Formula  Space group  Functional  Calculated smallest direct band-gap energy Eg,dir [eV]
Ba11Ir3O18(O2)2  C222_1, no. 20  HSE  2.13
Sr2RuIO6  R-3, no. 148  r²SCAN  0.99